Formula  Symmetry  Case  Theory  Remark  Result
TaW3Si8  P4/mmm  Mo substituting for W (site 2 of 2), 1 in 6  GGA-PBEsol  -  near-Fermi-level density of states (DOS, window half-width ≈ 0.4 eV) 0.227 states/eV per atom
In3GaN3As  Pm  cadmium substituting for indium (next to 3 N), 8.33% Cd  r2SCAN+rVV10  doubtful: the cells may differ in a second way, such as a distortion that only some of them made, so their differences needn't come from the stated change  near-Fermi-level density of states (DOS, window half-width ≈ 0.4 eV) 0.092 states/eV per atom
AuGaAl  R-3m  neutral Al interstitial, 24-atom cell  GGA-PBE  -  near-Fermi-level density of states (DOS, window half-width ≈ 0.4 eV) 0.284 states/eV per atom
ordered NbAs0.5P0.5  Imm2  neutral arsenic-on-niobium antisite defect (next to 2 As and 4 P), 36-atom cell  r2SCAN meta-GGA  -  near-Fermi-level density of states (DOS, window half-width ≈ 0.4 eV) 0.356 states/eV per atom
ordered Si0.5Ge0.25Sn0.25  P3m1  antimony substituting for tin (site 2 of 2), 1 in 8  GGA-PBE  -  near-Fermi-level density of states (DOS, window half-width ≈ 0.4 eV) 0.134 states/eV per atom
Si4Ge3C  R3m  antimony substituting for silicon (site 2 of 2), under +3% of biaxial strain in the (111) plane, 1 in 16  GFN1-xTB (tight binding)  -  near-Fermi-level density of states (DOS, window half-width ≈ 0.4 eV) 0.151 states/eV per atom
GeSb2Te4  R-3m  neutral antimony vacancy, 28-atom cell  GGA-PBE  doubtful: the average over energy may be far from the value at the Fermi level itself, and can even change the other way  near-Fermi-level density of states (DOS, window half-width ≈ 0.4 eV) 0.502 states/eV per atom
AgCuMn2Sb2  P-4m2  selenium substituting for antimony, 1 in 8  PW91  -  near-Fermi-level density of states (DOS, window half-width ≈ 0.4 eV) 0.480 states/eV per atom; spin polarization ratio near the Fermi energy -2.64 %; total spin magnetic moment of the cell 0.666 μ_B; largest local spin magnetic moment μ_spin 3.934 μ_B
WC-type TaC  P-6m2  -  r2SCAN meta-GGA  -  near-Fermi-level density of states (DOS, window half-width ≈ 0.4 eV) 0.721 states/eV per atom; highest Γ-point phonon frequency of the simulation cell 537.1 cm⁻¹
Ca3Au3PSb2  P-6  sulfur substituting for antimony (next to 6 Au and 3 Ca), 25% S  DFT-LDA  -  near-Fermi-level density of states (DOS, window half-width ≈ 0.4 eV) 0.185 states/eV per atom
ordered PtS0.5Se1.5  P3m1  antimony substituting for selenium (site 1 of 3), 1 in 12  PBE+D3(BJ)  doubtful: the average over energy may be far from the value at the Fermi level itself, and can even change the other way  near-Fermi-level density of states (DOS, window half-width ≈ 0.4 eV) 0.263 states/eV per atom
V6IrCo  Pm-3  Ni substituting for Co, 1 in 4  TPSS  -  near-Fermi-level density of states (DOS, window half-width ≈ 0.4 eV) 0.931 states/eV per atom
WVSe2Te2  P-6m2  As substituting for Te, 1 in 8  rVV10  -  near-Fermi-level density of states (DOS, window half-width ≈ 0.4 eV) 0.423 states/eV per atom; spin polarization ratio near the Fermi energy -5.59 %; total spin magnetic moment of the cell 2.737 μ_B; largest local spin magnetic moment μ_spin 0.681 μ_B
MnNi3Al4  P4/mmm  germanium substituting for aluminum (8-fold site), 25% Ge  GGA-PBEsol  -  near-Fermi-level density of states (DOS, window half-width ≈ 0.4 eV) 0.497 states/eV per atom; spin polarization ratio near the Fermi energy -17.67 %; total spin magnetic moment of the cell 1.986 μ_B; largest local spin magnetic moment μ_spin 2.010 μ_B
Ga6N3P2As  P3m1  magnesium substituting for gallium (site 1 of 6), 5.56% Mg  GGA-PBEsol  -  near-Fermi-level density of states (DOS, window half-width ≈ 0.4 eV) 0.106 states/eV per atom
ThFe2  Fd-3m  -  GGA-PBEsol  -  near-Fermi-level density of states (DOS, window half-width ≈ 0.4 eV) 1.305 states/eV per atom; spin polarization ratio near the Fermi energy -47.35 %; largest local spin magnetic moment μ_spin 1.663 μ_B
GaAs  P-3m1  tin substituting for gallium, 1 in 18  r2SCAN meta-GGA  -  near-Fermi-level density of states (DOS, window half-width ≈ 0.4 eV) 0.431 states/eV per atom
L12 TaCo3  -  -  GGA-PBE  -  near-Fermi-level density of states (DOS, window half-width ≈ 0.4 eV) 1.051 states/eV per atom
LuRh3B2  P6/mmm  -  GGA-PBE  -  near-Fermi-level density of states (DOS, window half-width ≈ 0.4 eV) 0.376 states/eV per atom
WTiS2Te2  P-6m2  neutral tungsten vacancy, 24-atom cell  PBE+D3(BJ)  doubtful  near-Fermi-level density of states (DOS, window half-width ≈ 0.4 eV) 0.855 states/eV per atom; spin polarization ratio near the Fermi energy 1.44 %; total spin magnetic moment of the cell 0.349 μ_B
HfNbC2  R-3m  zirconium substituting for niobium, 1 in 7  r2SCAN meta-GGA  -  near-Fermi-level density of states (DOS, window half-width ≈ 0.4 eV) 0.273 states/eV per atom
Hf2CN  P4/mmm  neutral hafnium vacancy (next to 2 C and 4 N), 32-atom cell  GGA-PBE  -  near-Fermi-level density of states (DOS, window half-width ≈ 0.4 eV) 0.173 states/eV per atom
A15 Nb3Ge  -  molybdenum substituting for niobium, 1 in 24  GGA-PBE  doubtful  near-Fermi-level density of states (DOS, window half-width ≈ 0.4 eV) 0.984 states/eV per atom
TaSiC2  P3m1  neutral interstitial tantalum, 36-atom cell  GGA-PBE  -  near-Fermi-level density of states (DOS, window half-width ≈ 0.4 eV) 0.333 states/eV per atom